Simulation summary

formula  space group  case  method  remark  result  experimental value
ferroelectric LiTaO3  R3c  (11-20) surface, 5.1 Å film  DFT (PBEsol)  -  calculated band gap 3.9 eV  bulk LiTaO3 (R3c): band gap = 4.7 eV
CoPd₂Ni₂  I4mm, #107  -  PET-OMat-S (machine-learned potential)  -  softest optical mode frequency at q = 0 (negative if unstable) 94.47 cm⁻¹  -
Ag2TaSbO6  R-3  -  MS2  doubtful: it includes the strain energy of another functional's geometry  energy relative to the composition-weighted average of AgTaO₃ and AgSbO₃ in their R3̄c forms -13.38 meV/atom  -
α-WB  I41/amd  -  r2SCAN meta-GGA  -  density of states within about 0.4 eV of the Fermi energy 0.293 states/eV per atom  -
MgSiTe₃  R3m, #160  two-dimensional crystal, thickness of 3 layers  rVV10  -  calculated band gap 0.0 eV  -
ordered SnS₁.₂₅Te₀.₂₅Se₀.₅  Cm, #8  Bi atom occupying a S lattice site (site 4 of 4), 1 in every 10 substituted  r2SCAN meta-GGA  -  density of states within about 0.4 eV of the Fermi energy 0.191 states/eV per atom  -
tetragonal BaNi₂As₂  I4/mmm, #139  -  WC  -  density of states within about 0.2 eV of the Fermi energy 0.763 states/eV per atom  -
ordered MoS₀.₂₅Se₁.₇₅  Cm, #8  -  r²SCAN+D3(BJ)  -  hole effective mass (harmonic mean over directions) 0.878 m₀  -